Calculated properties

With DFT-r2SCAN, we obtain for the point defect V_B (q = 0) in Pt2CaB2C [No. 139] (calculated in a cell of 30 atoms) an average outward displacement of the defect's nearest neighbors of 0.052 Å and a max. displacement of host atoms of 0.069 Å.